Simulation summary

HfNb4In (Cmmm) | r2SCAN | number of 5p electrons per indium atom in filled states: 2.3 | centre of gravity of the occupied In 5p states with respect to the Fermi energy: -2.59 eV
LaPd6Au (P4/mmm) | r2SCAN | number of 5d electrons per lanthanum atom in filled states: 2.2 | centre of gravity of the occupied La 5d states with respect to the Fermi energy: -2.80 eV | number of 4f electrons per lanthanum atom in filled states: 0.3 | centre of gravity of the occupied La 4f states with respect to the Fermi energy: -2.05 eV | number of 4d electrons per palladium atom in filled states: 9.3 | centre of gravity of the occupied Pd 4d states with respect to the Fermi energy: -2.21 eV
Zr6BiSb (Pm-3) | r2SCAN | number of 4d electrons per zirconium atom in filled states: 3.2 | centre of gravity of the occupied Zr 4d states with respect to the Fermi energy: -1.49 eV | number of 6s electrons per bismuth atom in filled states: 1.5 | centre of gravity of the occupied Bi 6s states with respect to the Fermi energy: -11.88 eV | number of 6p electrons per bismuth atom in filled states: 3.5 | centre of gravity of the occupied Bi 6p states with respect to the Fermi energy: -3.77 eV
Fe2Ge3O8 (C2/m) | r²SCAN+U | number of 2p electrons per oxygen atom in filled states: 5.1 | occupied O 2p band center relative to the valence band maximum: -4.49 eV
C19H18N2O (Cc) | r²SCAN+rVV10 | number of 2p electrons per carbon atom in filled states: 2.8 | occupied C 2p band center relative to the valence band maximum: -5.34 eV | number of 1s electrons per hydrogen atom in filled states: 0.7 | occupied H 1s band center relative to the valence band maximum: -6.33 eV | number of 2p electrons per oxygen atom in filled states: 4.7 | occupied O 2p band center relative to the valence band maximum: -3.58 eV
Ba2In3Sn4 (Cmce) | r2SCAN | number of 5s electrons per tin atom in filled states: 1.5 | centre of gravity of the occupied Sn 5s states with respect to the Fermi energy: -6.86 eV | number of 5p electrons per tin atom in filled states: 2.9 | centre of gravity of the occupied Sn 5p states with respect to the Fermi energy: -2.22 eV
C13H13AgN4O3S (P-1) | r²SCAN+rVV10 | number of 4d electrons per silver atom in filled states: 9.8 | occupied Ag 4d band center relative to the valence band maximum: -2.02 eV | number of 2p electrons per carbon atom in filled states: 2.7 | occupied C 2p band center relative to the valence band maximum: -5.57 eV | number of 2p electrons per oxygen atom in filled states: 4.9 | occupied O 2p band center relative to the valence band maximum: -3.15 eV
Pu2P3N7 (P21212) | r2SCAN | number of 2p electrons per nitrogen atom in filled states: 4.1 | occupied N 2p band center relative to the valence band maximum: -5.05 eV
Rb4AgAuP2 (C2/m) | r²SCAN+rVV10 | number of 3p electrons per phosphorus atom in filled states: 4.5 | occupied P 3p band center relative to the valence band maximum: -1.46 eV
C8H6Br4 (P-1) | r²SCAN+rVV10 | number of 2p electrons per carbon atom in filled states: 3.1 | number of 1s electrons per hydrogen atom in filled states: 0.7 | occupied H 1s band center relative to the valence band maximum: -5.60 eV | number of 4p electrons per bromine atom in filled states: 5.1 | occupied Br 4p band center relative to the valence band maximum: -1.79 eV
Cs2DyCl5 (Pnma) | r²SCAN+rVV10 | number of 5p electrons per cesium atom in filled states: 6.0 | occupied Cs 5p band center relative to the valence band maximum: -5.83 eV | number of 5d electrons per dysprosium atom in filled states: 1.7 | number of 3p electrons per chlorine atom in filled states: 5.6 | occupied Cl 3p band center relative to the valence band maximum: -1.01 eV
Ti6PdGe2 (P-62m) | r2SCAN | number of 3d electrons per titanium atom in filled states: 2.9 | centre of gravity of the occupied Ti 3d states with respect to the Fermi energy: -1.44 eV | number of 4d electrons per palladium atom in filled states: 9.1 | centre of gravity of the occupied Pd 4d states with respect to the Fermi energy: -4.51 eV | number of 4s electrons per germanium atom in filled states: 1.4 | centre of gravity of the occupied Ge 4s states with respect to the Fermi energy: -9.07 eV